Formula  Space group  Case  Functional  Result
Al2Ga3As3Te3  P31m, no. 157  -  r2SCAN meta-GGA  net magnetization 0.00 μ_B/atom
WBeCa2N4  C2, no. 5  -  HSE06 hybrid DFT  calculated smallest direct gap 4.07 eV
CrBa4O5  Cmcm, no. 63  -  r²SCAN+U  ΔEf -2.67 eV/atom
ThBaAt6  P1, no. 1  no spin  r2SCAN meta-GGA  atomic volume 55.6 Å3/atom
CeAgNSe  P4/nmm, no. 129  -  r2SCAN meta-GGA  net magnetization 0.00 μ_B/atom
ScBiK2Te4  R-3m, no. 166  -  HSE06 with spin-orbit coupling  ΔEg (smallest vertical gap minus band gap, HSE06 with SOC) 0.00 eV; decrease in the HSE06 bandgap on including SOC 1.08 eV
Zr2Pt2GaSb  I-42d  no spin  r²SCAN+D3  atomic volume 20.4 Å3/atom
Be2AuN  I-42d, no. 122  -  r2SCAN meta-GGA  ΔEf -0.51 eV/atom
Rb3BAs2  C2/c, no. 15  -  r²SCAN+rVV10  net magnetization 0.00 μ_B/atom
ThPb2Ge2O8  P3, no. 143  -  r2SCAN meta-GGA  ΔEf -2.15 eV/atom
bromide of Millon's base  P63/mmc, no. 194  -  HSE06 hybrid DFT  calculated smallest direct gap 2.47 eV
lanthanum tantalate  I41/a, no. 88  -  r2SCAN meta-GGA  net magnetization 0.00 μ_B/atom
NbNS  R-3m  -  r²SCAN+rVV10  calculated E_gap 0.59 eV
MnU2O6  P42/mnm  -  DFT (PBEsol)  atomic volume 13.7 Å3/atom
ScCCl  C2/m, no. 12  -  r²SCAN+rVV10  atomic volume 16.8 Å3/atom
TlBaO2Br  C2/m  -  r2SCAN meta-GGA  ΔEf -1.80 eV/atom